Compound, Symmetry, Functional, Lattice thermal conductivity at 300 K by Slack's formula [W/(m K)]
Mn₂Ge₃O₈, "C2/m, No. 12", Slack's formula on r2SCAN+U's elastic constants, 3.27